Relaxed structures from a DFT study of the ligand transfer F* + BBr3 → Br* + BFBr2, which hands Br to a top Al atom (originally bonded to 6 F) on α-AlF3(01-12) at its sixfold site

They can include metastable forms and reference structures, such as a clean host or a free molecule. Learned potentials proposed many of the starting structures, and made any amorphous part.

A slab (Al48BBr3F144), relaxed in r2SCAN+rVV10 with the first 56 atoms held:
196
Lattice="13.872 0 0 0.5614 13.8607 0 0 0 27.5" pbc="T T F"
F 6.68 0.451 6
F 13.616 0.451 6.001
F 3.353 3.916 6
F 10.285 3.914 6.001
F 6.958 7.379 6.001
F 13.898 7.383 6
F 3.633 10.847 6
F 10.57 10.849 6
F 1.965 0.369 7.363
F 8.901 0.369 7.363
F 3.991 1.794 7.396
F 10.927 1.794 7.397
F 5.574 3.834 7.363
F 12.509 3.834 7.362
F 0.663 5.26 7.395
F 7.6 5.259 7.396
F 2.246 7.3 7.363
F 9.181 7.299 7.362
F 4.272 8.725 7.396
F 11.207 8.725 7.395
F 5.854 10.765 7.363
F 12.791 10.765 7.363
F 0.944 12.19 7.396
F 7.88 12.19 7.396
Al 0.153 0.141 7.579
Al 7.089 0.141 7.579
Al 3.762 3.606 7.579
Al 10.697 3.606 7.58
Al 0.434 7.072 7.579
Al 7.37 7.071 7.579
Al 4.042 10.536 7.579
Al 10.978 10.537 7.579
Al 3.605 0.18 7.966
Al 10.541 0.18 7.967
Al 0.277 3.646 7.966
Al 7.214 3.645 7.967
Al 3.886 7.111 7.966
Al 10.822 7.111 7.965
Al 0.559 10.576 7.966
Al 7.494 10.576 7.966
F 6.93 1.913 8.076
F 13.866 1.913 8.076
F 2.002 3.298 8.083
F 8.938 3.297 8.086
F 3.603 5.378 8.076
F 10.539 5.378 8.075
F 5.611 6.763 8.085
F 12.546 6.763 8.082
F 7.211 8.843 8.075
F 14.147 8.843 8.077
F 2.283 10.227 8.084
F 9.219 10.228 8.083
F 3.883 12.308 8.076
F 10.819 12.308 8.077
F 5.891 13.693 8.084
F 12.827 13.693 8.084
F 4.13 3.342 9.42
F 0.807 6.805 9.426
F 7.747 6.816 9.419
F 4.42 10.275 9.427
F 11.359 10.254 9.415
F 1.107 13.729 9.418
F 11.058 3.349 9.455
F 8.018 13.751 9.45
F 3.317 0.601 9.623
F 10.218 0.623 9.599
F 6.907 4.07 9.609
F 13.838 4.064 9.616
F 3.564 7.54 9.613
F 10.51 7.516 9.62
F 7.183 10.995 9.617
F 14.12 10.999 9.616
F 12.407 0.589 10.847
F 11.505 12.397 10.834
F 5.475 0.611 10.943
F 0.685 2.01 10.883
F 7.603 2.013 10.924
F 2.118 4.065 10.875
F 9.072 4.061 10.928
F 4.262 5.489 10.88
F 11.204 5.466 10.936
F 5.726 7.547 10.868
F 12.666 7.519 10.883
F 0.941 8.944 10.888
F 7.888 8.954 10.884
F 2.412 10.996 10.884
F 9.351 10.989 10.876
F 4.568 12.415 10.894
Al 0.288 0.274 11.131
Al 3.867 3.747 11.137
Al 0.545 7.201 11.144
Al 7.478 7.219 11.135
Al 4.167 10.677 11.146
Al 11.099 10.662 11.126
Al 7.225 0.273 11.201
Al 10.819 3.727 11.21
Al 10.69 0.266 11.29
Al 7.336 3.759 11.33
Al 4.016 7.218 11.349
Al 3.758 0.285 11.367
Al 0.412 3.739 11.358
Al 10.951 7.198 11.36
Al 0.7 10.672 11.351
Al 7.635 10.678 11.359
F 3.482 2.046 11.618
F 10.442 2.006 11.632
F 5.577 3.431 11.586
F 12.548 3.388 11.606
F 7.076 5.53 11.579
F 14.034 5.503 11.619
F 2.262 6.891 11.613
F 9.192 6.894 11.615
F 3.766 8.981 11.616
F 10.712 8.969 11.612
F 5.881 10.347 11.621
F 12.816 10.352 11.611
F 7.385 12.428 11.618
F 14.323 12.438 11.615
F 2.562 13.81 11.616
F 9.521 13.785 11.6
F 13.84 0.739 12.869
F 3.536 4.213 12.869
F 7.16 7.696 12.868
F 14.105 7.663 12.884
F 3.861 11.146 12.884
F 10.798 11.139 12.864
F 7.01 0.646 12.966
F 7.678 3.546 13.022
F 10.602 4.112 12.974
F 11.686 13.793 12.997
F 4.152 0.022 13.087
F 0.776 3.47 13.089
F 4.402 6.945 13.07
F 11.338 6.933 13.076
F 1.087 10.396 13.072
F 8.03 10.43 13.086
F 2.146 0.65 14.393
F 4.279 2.174 14.436
F 5.673 4.209 14.361
F 0.912 5.6 14.449
F 7.855 5.652 14.392
F 2.379 7.569 14.411
F 9.319 7.597 14.405
F 4.546 9.088 14.402
F 11.495 9.051 14.384
F 12.945 11.022 14.413
F 6.017 11.052 14.449
F 1.255 12.531 14.395
Al 0.422 0.405 14.504
F 9.15 0.66 14.461
F 11.212 2.043 14.458
Al 3.953 3.906 14.519
F 12.644 4.051 14.519
Al 0.637 7.338 14.535
Al 7.574 7.377 14.517
Al 4.273 10.825 14.534
Al 11.206 10.769 14.502
F 8.213 12.551 14.505
Al 10.887 0.311 14.737
Al 7.369 0.44 14.709
Al 10.893 3.815 14.726
Al 7.421 3.914 14.836
Al 3.912 0.415 14.923
F 7.043 2.152 14.933
F 9.172 3.503 14.921
Al 0.534 3.847 14.949
Al 4.146 7.342 14.909
Al 11.074 7.309 14.906
Al 0.847 10.785 14.909
Al 7.784 10.814 14.942
F 12.643 0.033 15.047
F 5.688 0.086 15.146
F 2.337 3.547 15.094
F 3.803 5.548 15.14
F 10.73 5.536 15.128
F 5.946 7.045 15.096
F 12.88 7.015 15.108
F 0.52 8.991 15.141
F 7.455 9.014 15.133
F 2.642 10.486 15.106
F 9.594 10.474 15.11
F 11.083 12.444 15.093
F 4.133 12.47 15.136
F 0.248 2.022 15.154
F 7.171 4.284 16.441
F 3.572 0.826 16.498
F 0.303 4.24 16.547
F 3.855 7.779 16.486
F 10.794 7.767 16.48
F 0.536 11.241 16.477
F 7.503 11.184 16.537
F 10.785 0.542 16.552
Br 8.111 0.848 17.344
Br 10.784 3.242 17.323
B 10.11 1.29 17.606
Br 10.678 0.7 19.356

A slab (Al48BBr3F144), relaxed in r2SCAN+rVV10 with the first 56 atoms held:
196
Lattice="13.872 0 0 0.5614 13.8607 0 0 0 27.5" pbc="T T F"
F 6.68 0.451 6
F 13.616 0.451 6.001
F 3.353 3.916 6
F 10.285 3.914 6.001
F 6.958 7.379 6.001
F 13.898 7.383 6
F 3.633 10.847 6
F 10.57 10.849 6
F 1.965 0.369 7.363
F 8.901 0.369 7.363
F 3.991 1.794 7.396
F 10.927 1.794 7.397
F 5.574 3.834 7.363
F 12.509 3.834 7.362
F 0.663 5.26 7.395
F 7.6 5.259 7.396
F 2.246 7.3 7.363
F 9.181 7.299 7.362
F 4.272 8.725 7.396
F 11.207 8.725 7.395
F 5.854 10.765 7.363
F 12.791 10.765 7.363
F 0.944 12.19 7.396
F 7.88 12.19 7.396
Al 0.153 0.141 7.579
Al 7.089 0.141 7.579
Al 3.762 3.606 7.579
Al 10.697 3.606 7.58
Al 0.434 7.072 7.579
Al 7.37 7.071 7.579
Al 4.042 10.536 7.579
Al 10.978 10.537 7.579
Al 3.605 0.18 7.966
Al 10.541 0.18 7.967
Al 0.277 3.646 7.966
Al 7.214 3.645 7.967
Al 3.886 7.111 7.966
Al 10.822 7.111 7.965
Al 0.559 10.576 7.966
Al 7.494 10.576 7.966
F 6.93 1.913 8.076
F 13.866 1.913 8.076
F 2.002 3.298 8.083
F 8.938 3.297 8.086
F 3.603 5.378 8.076
F 10.539 5.378 8.075
F 5.611 6.763 8.085
F 12.546 6.763 8.082
F 7.211 8.843 8.075
F 14.147 8.843 8.077
F 2.283 10.227 8.084
F 9.219 10.228 8.083
F 3.883 12.308 8.076
F 10.819 12.308 8.077
F 5.891 13.693 8.084
F 12.827 13.693 8.084
F 4.141 3.338 9.419
F 0.813 6.806 9.422
F 7.747 6.808 9.425
F 4.421 10.272 9.424
F 11.355 10.263 9.42
F 1.092 13.731 9.425
F 8.026 13.733 9.423
F 11.055 3.355 9.461
F 3.301 0.601 9.618
F 10.219 0.616 9.605
F 6.922 4.073 9.617
F 13.84 4.067 9.613
F 3.573 7.537 9.615
F 10.511 7.518 9.619
F 7.183 11.002 9.615
F 14.118 11 9.616
F 5.463 0.602 10.897
F 12.394 0.586 10.886
F 0.68 2.006 10.874
F 7.607 2.014 10.879
F 2.134 4.064 10.865
F 4.276 5.484 10.878
F 11.21 5.472 10.943
F 5.735 7.534 10.878
F 12.672 7.526 10.873
F 0.948 8.948 10.882
F 7.883 8.95 10.88
F 2.412 10.996 10.88
F 9.347 10.996 10.883
F 4.564 12.412 10.887
F 11.491 12.404 10.853
F 9.075 4.062 10.953
Al 0.281 0.274 11.144
Al 7.212 0.277 11.139
Al 3.88 3.743 11.135
Al 0.55 7.204 11.139
Al 7.487 7.209 11.143
Al 4.163 10.673 11.142
Al 11.099 10.667 11.136
Al 10.827 3.733 11.223
Al 10.674 0.271 11.31
Al 0.423 3.74 11.346
Al 3.746 0.28 11.356
Al 7.351 3.748 11.354
Al 4.023 7.211 11.352
Al 10.959 7.206 11.359
Al 0.699 10.674 11.352
Al 7.632 10.676 11.35
F 3.491 2.042 11.613
F 10.432 2.012 11.631
F 5.595 3.417 11.592
F 12.556 3.391 11.607
F 7.093 5.513 11.613
F 14.04 5.505 11.608
F 2.27 6.888 11.611
F 9.202 6.894 11.617
F 3.773 8.976 11.614
F 10.709 8.976 11.61
F 5.88 10.352 11.614
F 12.815 10.354 11.613
F 7.381 12.44 11.616
F 14.32 12.437 11.617
F 2.558 13.806 11.613
F 9.489 13.801 11.597
F 6.952 0.74 12.889
F 13.857 0.728 12.885
F 3.584 4.205 12.87
F 7.177 7.683 12.878
F 14.117 7.681 12.87
F 3.857 11.137 12.88
F 10.8 11.148 12.879
F 10.592 4.115 12.982
F 11.582 13.799 13.035
F 4.14 0.01 13.075
F 0.835 3.457 13.051
F 7.689 3.464 13.067
F 4.411 6.941 13.071
F 11.358 6.966 13.071
F 1.088 10.416 13.075
F 8.024 10.402 13.07
F 0.956 5.611 14.344
F 2.132 0.65 14.42
F 4.29 2.14 14.42
F 11.185 2.05 14.408
F 5.719 4.115 14.425
F 12.698 4.086 14.395
F 7.868 5.619 14.41
F 2.399 7.573 14.429
F 9.331 7.593 14.415
F 4.549 9.076 14.411
F 11.504 9.074 14.408
F 6.01 11.034 14.429
F 12.946 11.051 14.417
F 8.168 12.541 14.382
Al 0.396 0.421 14.548
Al 7.297 0.407 14.547
Al 3.984 3.88 14.522
Al 0.656 7.338 14.517
Al 7.593 7.353 14.526
Al 4.265 10.81 14.53
Al 11.212 10.796 14.523
F 1.243 12.543 14.451
F 9.071 0.608 14.607
Al 10.963 3.829 14.737
Al 10.852 0.342 14.795
Al 3.885 0.399 14.919
Al 0.567 3.875 14.886
Al 7.48 3.869 14.902
Al 4.162 7.327 14.917
Al 11.1 7.322 14.906
Al 0.842 10.788 14.922
Al 7.776 10.794 14.906
F 12.6 0.046 15.006
F 9.235 3.51 15.012
F 5.68 0.061 15.107
F 0.234 2.069 15.115
F 7.154 2.05 15.13
F 2.364 3.532 15.068
F 3.845 5.528 15.126
F 10.76 5.559 15.09
F 5.964 7.029 15.098
F 12.908 7.007 15.098
F 0.52 8.991 15.116
F 7.462 9.003 15.138
F 2.639 10.481 15.106
F 9.584 10.492 15.091
F 4.131 12.458 15.129
F 11.08 12.458 15.161
F 3.598 0.811 16.502
F 7.205 4.273 16.49
F 0.381 4.355 16.465
F 3.883 7.754 16.497
F 10.823 7.766 16.485
F 0.53 11.19 16.503
F 7.519 11.256 16.482
F 10.673 0.739 16.555
Br 11.339 3.459 17.212
B 11.299 1.417 17.749
Br 13.124 0.732 18.007
Br 10.085 1.183 19.242

A slab (Al48BBr3F144), relaxed in r2SCAN+rVV10 with the first 56 atoms held:
196
Lattice="13.872 0 0 0.5614 13.8607 0 0 0 27.5" pbc="T T F"
F 6.68 0.451 6
F 13.616 0.451 6.001
F 3.353 3.916 6
F 10.285 3.914 6.001
F 6.958 7.379 6.001
F 13.898 7.383 6
F 3.633 10.847 6
F 10.57 10.849 6
F 1.965 0.369 7.363
F 8.901 0.369 7.363
F 3.991 1.794 7.396
F 10.927 1.794 7.397
F 5.574 3.834 7.363
F 12.509 3.834 7.362
F 0.663 5.26 7.395
F 7.6 5.259 7.396
F 2.246 7.3 7.363
F 9.181 7.299 7.362
F 4.272 8.725 7.396
F 11.207 8.725 7.395
F 5.854 10.765 7.363
F 12.791 10.765 7.363
F 0.944 12.19 7.396
F 7.88 12.19 7.396
Al 0.153 0.141 7.579
Al 7.089 0.141 7.579
Al 3.762 3.606 7.579
Al 10.697 3.606 7.58
Al 0.434 7.072 7.579
Al 7.37 7.071 7.579
Al 4.042 10.536 7.579
Al 10.978 10.537 7.579
Al 3.605 0.18 7.966
Al 10.541 0.18 7.967
Al 0.277 3.646 7.966
Al 7.214 3.645 7.967
Al 3.886 7.111 7.966
Al 10.822 7.111 7.965
Al 0.559 10.576 7.966
Al 7.494 10.576 7.966
F 6.93 1.913 8.076
F 13.866 1.913 8.076
F 2.002 3.298 8.083
F 8.938 3.297 8.086
F 3.603 5.378 8.076
F 10.539 5.378 8.075
F 5.611 6.763 8.085
F 12.546 6.763 8.082
F 7.211 8.843 8.075
F 14.147 8.843 8.077
F 2.283 10.227 8.084
F 9.219 10.228 8.083
F 3.883 12.308 8.076
F 10.819 12.308 8.077
F 5.891 13.693 8.084
F 12.827 13.693 8.084
F 4.137 3.342 9.425
F 11.078 3.339 9.422
F 0.808 6.806 9.425
F 7.749 6.803 9.418
F 4.416 10.272 9.424
F 11.358 10.267 9.422
F 1.101 13.734 9.418
F 8.013 13.756 9.464
F 3.314 0.604 9.621
F 10.215 0.617 9.602
F 6.901 4.05 9.618
F 13.832 4.069 9.614
F 3.569 7.533 9.615
F 10.512 7.526 9.616
F 7.184 10.996 9.615
F 14.119 10.999 9.616
F 12.4 0.604 10.839
F 0.667 2.017 10.885
F 7.607 2.008 10.946
F 2.123 4.066 10.873
F 9.067 4.062 10.873
F 4.271 5.483 10.884
F 11.211 5.475 10.896
F 5.733 7.531 10.872
F 12.671 7.524 10.884
F 0.947 8.948 10.89
F 7.887 8.941 10.871
F 2.406 10.995 10.886
F 9.352 10.989 10.877
F 4.557 12.413 10.888
F 11.506 12.409 10.874
F 5.469 0.604 10.956
Al 0.276 0.277 11.132
Al 3.877 3.743 11.143
Al 10.814 3.74 11.138
Al 0.552 7.208 11.144
Al 7.486 7.206 11.133
Al 4.163 10.674 11.143
Al 11.098 10.666 11.14
Al 7.219 0.268 11.227
Al 10.686 0.283 11.302
Al 0.414 3.748 11.349
Al 3.748 0.282 11.364
Al 7.348 3.745 11.355
Al 4.022 7.213 11.352
Al 10.957 7.207 11.355
Al 0.694 10.677 11.356
Al 7.635 10.667 11.352
F 3.483 2.047 11.615
F 10.436 2.039 11.605
F 5.591 3.428 11.617
F 12.532 3.418 11.611
F 7.094 5.511 11.595
F 14.035 5.509 11.617
F 2.267 6.886 11.613
F 9.204 6.881 11.609
F 3.768 8.974 11.613
F 10.71 8.967 11.613
F 5.878 10.342 11.607
F 12.814 10.348 11.609
F 7.388 12.417 11.627
F 14.311 12.444 11.611
F 2.547 13.819 11.608
F 9.522 13.795 11.618
F 13.821 0.737 12.876
F 3.549 4.212 12.876
F 10.508 4.168 12.891
F 7.178 7.665 12.867
F 14.116 7.672 12.882
F 3.845 11.135 12.876
F 10.806 11.118 12.879
F 11.144 0.059 13.016
F 6.994 0.657 12.985
F 4.102 0.008 13.081
F 0.797 3.473 13.071
F 7.758 3.523 13.062
F 4.406 6.943 13.072
F 11.345 6.924 13.073
F 1.054 10.416 13.084
F 8.037 10.375 13.062
F 2.108 0.636 14.418
F 9.124 0.705 14.411
F 4.254 2.159 14.421
F 5.706 4.148 14.383
F 12.647 4.095 14.4
F 0.926 5.61 14.42
F 7.884 5.618 14.407
F 2.392 7.567 14.426
F 9.335 7.566 14.416
F 4.549 9.078 14.417
F 11.483 9.067 14.385
F 6.004 11.042 14.368
F 1.19 12.544 14.426
F 8.187 12.5 14.411
Al 0.378 0.417 14.523
Al 3.972 3.892 14.524
Al 10.905 3.906 14.549
Al 0.652 7.349 14.532
Al 7.587 7.345 14.517
Al 4.268 10.817 14.525
Al 11.184 10.794 14.545
F 12.924 11.034 14.496
F 11.207 2.143 14.586
Al 7.364 0.382 14.742
Al 10.839 0.375 14.774
Al 3.883 0.401 14.918
Al 0.545 3.865 14.908
Al 7.463 3.881 14.893
Al 4.163 7.333 14.918
Al 11.095 7.342 14.914
Al 0.836 10.789 14.939
Al 7.761 10.788 14.9
F 7.133 2.124 15.03
F 11.025 12.506 14.978
F 5.648 0.076 15.084
F 12.596 0.1 15.109
F 0.227 2.058 15.125
F 2.338 3.564 15.099
F 9.283 3.569 15.114
F 3.833 5.535 15.136
F 5.959 7.013 15.09
F 12.894 7.025 15.1
F 0.522 8.993 15.144
F 7.454 8.984 15.102
F 2.633 10.483 15.083
F 9.569 10.475 15.119
F 4.123 12.454 15.141
F 10.791 5.542 15.153
F 10.563 0.656 16.543
F 3.564 0.829 16.493
F 0.222 4.265 16.488
F 7.176 4.301 16.475
F 3.877 7.758 16.498
F 10.813 7.784 16.49
F 7.395 11.108 16.487
F 0.584 11.216 16.523
Br 7.827 0.136 17.226
B 9.871 0.063 17.746
Br 11.034 12.067 18
Br 10.18 1.265 19.236

A slab (Al48BBr3F144), relaxed in r2SCAN+rVV10 with the first 56 atoms held:
196
Lattice="13.872 0 0 0.5614 13.8607 0 0 0 27.5" pbc="T T F"
F 6.68 0.451 6
F 13.616 0.451 6.001
F 3.353 3.916 6
F 10.285 3.914 6.001
F 6.958 7.379 6.001
F 13.898 7.383 6
F 3.633 10.847 6
F 10.57 10.849 6
F 1.965 0.369 7.363
F 8.901 0.369 7.363
F 3.991 1.794 7.396
F 10.927 1.794 7.397
F 5.574 3.834 7.363
F 12.509 3.834 7.362
F 0.663 5.26 7.395
F 7.6 5.259 7.396
F 2.246 7.3 7.363
F 9.181 7.299 7.362
F 4.272 8.725 7.396
F 11.207 8.725 7.395
F 5.854 10.765 7.363
F 12.791 10.765 7.363
F 0.944 12.19 7.396
F 7.88 12.19 7.396
Al 0.153 0.141 7.579
Al 7.089 0.141 7.579
Al 3.762 3.606 7.579
Al 10.697 3.606 7.58
Al 0.434 7.072 7.579
Al 7.37 7.071 7.579
Al 4.042 10.536 7.579
Al 10.978 10.537 7.579
Al 3.605 0.18 7.966
Al 10.541 0.18 7.967
Al 0.277 3.646 7.966
Al 7.214 3.645 7.967
Al 3.886 7.111 7.966
Al 10.822 7.111 7.965
Al 0.559 10.576 7.966
Al 7.494 10.576 7.966
F 6.93 1.913 8.076
F 13.866 1.913 8.076
F 2.002 3.298 8.083
F 8.938 3.297 8.086
F 3.603 5.378 8.076
F 10.539 5.378 8.075
F 5.611 6.763 8.085
F 12.546 6.763 8.082
F 7.211 8.843 8.075
F 14.147 8.843 8.077
F 2.283 10.227 8.084
F 9.219 10.228 8.083
F 3.883 12.308 8.076
F 10.819 12.308 8.077
F 5.891 13.693 8.084
F 12.827 13.693 8.084
F 4.139 3.342 9.425
F 11.072 3.332 9.424
F 0.815 6.8 9.421
F 7.748 6.802 9.422
F 4.423 10.269 9.42
F 1.094 13.738 9.424
F 8.027 13.738 9.426
F 11.341 10.282 9.453
F 3.294 0.606 9.615
F 10.233 0.593 9.62
F 6.904 4.07 9.617
F 13.837 4.068 9.616
F 3.576 7.533 9.617
F 10.493 7.544 9.602
F 7.198 11.002 9.617
F 14.121 10.999 9.614
F 11.207 5.472 10.844
F 5.457 0.603 10.881
F 12.394 0.598 10.877
F 0.668 2.019 10.886
F 7.602 2.018 10.885
F 2.129 4.066 10.882
F 9.066 4.064 10.892
F 4.277 5.483 10.885
F 5.741 7.531 10.887
F 12.675 7.518 10.866
F 0.958 8.939 10.875
F 7.887 8.944 10.877
F 2.415 10.995 10.864
F 9.354 10.991 10.932
F 4.559 12.414 10.88
F 11.495 12.405 10.923
Al 0.272 0.275 11.142
Al 7.208 0.277 11.146
Al 3.881 3.743 11.142
Al 10.817 3.736 11.142
Al 0.558 7.206 11.136
Al 7.491 7.208 11.137
Al 4.162 10.674 11.137
Al 11.106 10.666 11.207
Al 10.957 7.199 11.305
Al 0.704 10.673 11.348
Al 3.744 0.281 11.353
Al 10.681 0.274 11.36
Al 0.416 3.745 11.353
Al 7.35 3.745 11.354
Al 4.025 7.212 11.353
Al 7.634 10.677 11.354
F 3.493 2.046 11.615
F 10.43 2.044 11.618
F 5.597 3.424 11.615
F 12.534 3.425 11.616
F 7.101 5.511 11.615
F 14.038 5.509 11.613
F 2.272 6.883 11.615
F 9.209 6.876 11.603
F 10.715 8.944 11.618
F 3.773 8.974 11.613
F 5.877 10.348 11.597
F 12.834 10.328 11.609
F 7.377 12.441 11.615
F 14.323 12.437 11.613
F 2.552 13.819 11.612
F 9.486 13.821 11.614
F 6.899 0.746 12.882
F 13.84 0.751 12.875
F 3.573 4.208 12.88
F 10.527 4.224 12.888
F 7.213 7.675 12.881
F 14.111 7.662 12.877
F 3.858 11.139 12.872
F 11.339 6.837 13.018
F 10.847 11.085 12.955
F 4.132 0.013 13.072
F 11.084 0.02 13.073
F 0.8 3.49 13.079
F 7.739 3.475 13.073
F 4.424 6.939 13.069
F 1.128 10.392 13.052
F 7.99 10.394 13.068
F 11.461 8.985 14.23
F 2.12 0.644 14.428
F 9.063 0.639 14.375
F 4.263 2.149 14.412
F 11.199 2.145 14.392
F 5.726 4.098 14.428
F 12.659 4.117 14.438
F 0.936 5.62 14.439
F 7.87 5.614 14.389
F 2.408 7.57 14.397
F 4.554 9.074 14.411
F 6.003 11.033 14.408
F 12.982 11.009 14.353
F 1.228 12.548 14.374
F 8.155 12.545 14.414
Al 0.377 0.416 14.523
Al 7.319 0.418 14.532
Al 3.981 3.883 14.53
Al 10.926 3.883 14.541
Al 7.577 7.342 14.535
Al 0.673 7.358 14.527
F 9.35 7.534 14.523
Al 4.265 10.815 14.523
Al 11.253 10.744 14.679
Al 11.136 7.309 14.761
Al 3.885 0.4 14.918
Al 10.813 0.385 14.912
Al 0.558 3.863 14.927
Al 7.488 3.866 14.911
Al 4.162 7.333 14.911
Al 0.84 10.806 14.89
Al 7.769 10.796 14.906
F 9.536 10.449 15.039
F 5.687 0.107 15.1
F 12.619 0.094 15.096
F 0.243 2.066 15.125
F 7.204 2.069 15.136
F 2.354 3.562 15.107
F 9.296 3.602 15.091
F 3.853 5.531 15.127
F 5.957 7.011 15.103
F 12.888 7.029 15.071
F 0.534 8.997 15.116
F 7.455 8.98 15.134
F 2.641 10.488 15.089
F 4.139 12.462 15.129
F 11.079 12.465 15.116
F 10.816 5.567 15.177
F 10.918 7.922 16.445
F 11.659 10.16 16.404
F 3.597 0.826 16.497
F 0.256 4.279 16.506
F 7.218 4.317 16.487
F 3.863 7.752 16.49
F 7.455 11.214 16.482
F 0.572 11.255 16.465
Br 10.377 1.01 17.097
B 11.368 9.074 17.368
Br 13.018 8.506 18.228
Br 9.833 9.55 18.449

A slab (Al48BBr3F144), relaxed in r2SCAN+rVV10 with the first 56 atoms held:
196
Lattice="13.872 0 0 0.5614 13.8607 0 0 0 27.5" pbc="T T F"
F 6.68 0.451 6
F 13.616 0.451 6.001
F 3.353 3.916 6
F 10.285 3.914 6.001
F 6.958 7.379 6.001
F 13.898 7.383 6
F 3.633 10.847 6
F 10.57 10.849 6
F 1.965 0.369 7.363
F 8.901 0.369 7.363
F 3.991 1.794 7.396
F 10.927 1.794 7.397
F 5.574 3.834 7.363
F 12.509 3.834 7.362
F 0.663 5.26 7.395
F 7.6 5.259 7.396
F 2.246 7.3 7.363
F 9.181 7.299 7.362
F 4.272 8.725 7.396
F 11.207 8.725 7.395
F 5.854 10.765 7.363
F 12.791 10.765 7.363
F 0.944 12.19 7.396
F 7.88 12.19 7.396
Al 0.153 0.141 7.579
Al 7.089 0.141 7.579
Al 3.762 3.606 7.579
Al 10.697 3.606 7.58
Al 0.434 7.072 7.579
Al 7.37 7.071 7.579
Al 4.042 10.536 7.579
Al 10.978 10.537 7.579
Al 3.605 0.18 7.966
Al 10.541 0.18 7.967
Al 0.277 3.646 7.966
Al 7.214 3.645 7.967
Al 3.886 7.111 7.966
Al 10.822 7.111 7.965
Al 0.559 10.576 7.966
Al 7.494 10.576 7.966
F 6.93 1.913 8.076
F 13.866 1.913 8.076
F 2.002 3.298 8.083
F 8.938 3.297 8.086
F 3.603 5.378 8.076
F 10.539 5.378 8.075
F 5.611 6.763 8.085
F 12.546 6.763 8.082
F 7.211 8.843 8.075
F 14.147 8.843 8.077
F 2.283 10.227 8.084
F 9.219 10.228 8.083
F 3.883 12.308 8.076
F 10.819 12.308 8.077
F 5.891 13.693 8.084
F 12.827 13.693 8.084
F 4.138 3.343 9.424
F 11.074 3.343 9.426
F 0.809 6.797 9.423
F 7.749 6.808 9.425
F 4.423 10.264 9.421
F 11.355 10.265 9.421
F 8.032 13.734 9.42
F 1.077 13.751 9.457
F 3.293 0.604 9.613
F 10.245 0.61 9.616
F 6.903 4.071 9.616
F 13.844 4.054 9.622
F 3.572 7.535 9.615
F 10.511 7.536 9.615
F 7.186 10.996 9.617
F 14.102 11.009 9.603
F 0.942 8.937 10.847
F 5.461 0.599 10.859
F 12.403 0.598 10.928
F 0.67 2.01 10.94
F 7.605 2.019 10.883
F 2.128 4.064 10.884
F 9.066 4.068 10.885
F 4.275 5.484 10.884
F 11.211 5.484 10.88
F 5.738 7.532 10.879
F 12.674 7.529 10.887
F 7.888 8.949 10.887
F 2.409 10.981 10.87
F 9.35 10.996 10.887
F 4.565 12.404 10.871
F 11.496 12.408 10.872
Al 7.209 0.279 11.137
Al 3.879 3.741 11.142
Al 10.818 3.743 11.146
Al 0.553 7.201 11.14
Al 7.489 7.209 11.142
Al 4.167 10.671 11.136
Al 11.099 10.673 11.135
Al 0.28 0.271 11.214
Al 3.75 0.278 11.345
Al 0.692 10.665 11.306
Al 10.683 0.281 11.35
Al 0.417 3.74 11.368
Al 7.351 3.747 11.353
Al 4.025 7.211 11.351
Al 10.959 7.21 11.351
Al 7.635 10.678 11.355
F 3.497 2.042 11.61
F 10.425 2.045 11.616
F 5.597 3.425 11.61
F 12.533 3.427 11.618
F 7.1 5.512 11.613
F 14.037 5.511 11.619
F 2.269 6.891 11.614
F 9.206 6.889 11.614
F 3.774 8.974 11.612
F 10.709 8.975 11.614
F 5.883 10.347 11.615
F 12.816 10.341 11.602
F 7.382 12.438 11.613
F 14.321 12.409 11.62
F 2.57 13.793 11.612
F 9.488 13.812 11.594
F 6.895 0.735 12.872
F 3.575 4.218 12.875
F 10.521 4.222 12.881
F 7.181 7.676 12.878
F 14.127 7.684 12.887
F 3.853 11.128 12.874
F 10.824 11.139 12.881
F 13.886 0.681 12.968
F 1.061 10.304 13.022
F 4.737 13.859 13.047
F 0.808 3.496 13.088
F 7.733 3.479 13.07
F 11.352 6.939 13.072
F 4.413 6.954 13.074
F 8.036 10.414 13.075
F 11.624 13.845 13.057
F 1.176 12.449 14.246
F 9.057 0.641 14.313
F 2.152 0.604 14.355
F 11.193 2.142 14.359
F 4.277 2.152 14.359
F 5.726 4.107 14.433
F 12.664 4.092 14.445
F 0.939 5.616 14.442
F 7.865 5.616 14.407
F 2.397 7.591 14.416
F 9.333 7.563 14.425
F 4.552 9.087 14.435
F 11.478 9.078 14.379
F 6.021 11.04 14.4
F 8.172 12.543 14.439
Al 7.318 0.422 14.525
Al 3.984 3.881 14.524
Al 10.925 3.883 14.533
Al 0.664 7.346 14.536
Al 7.588 7.349 14.528
Al 4.285 10.825 14.525
Al 11.182 10.805 14.535
F 12.953 10.997 14.559
Al 0.423 0.346 14.696
Al 0.871 10.767 14.768
Al 3.888 0.415 14.883
Al 10.799 0.412 14.881
Al 0.56 3.838 14.935
Al 7.491 3.867 14.917
Al 4.165 7.331 14.919
Al 11.097 7.332 14.908
Al 7.77 10.798 14.921
F 5.69 0.097 15.086
F 12.565 0.066 15.067
F 0.26 2.056 15.14
F 7.199 2.066 15.127
F 2.367 3.555 15.11
F 9.29 3.584 15.076
F 3.851 5.536 15.12
F 10.807 5.539 15.138
F 5.961 7.03 15.106
F 12.907 7.061 15.104
F 7.463 8.996 15.125
F 2.624 10.488 15.051
F 9.568 10.476 15.115
F 4.144 12.468 15.096
F 11.054 12.458 15.112
F 0.552 9.026 15.179
F 1.399 13.604 16.426
F 3.619 0.871 16.456
F 0.272 4.28 16.51
F 7.208 4.292 16.496
F 3.853 7.751 16.495
F 10.829 7.792 16.482
F 7.462 11.201 16.501
F 0.681 11.367 16.463
Br 10.262 1.027 17.046
B 1.215 12.486 17.378
Br 2.935 11.896 18.081
Br 13.675 12.902 18.633
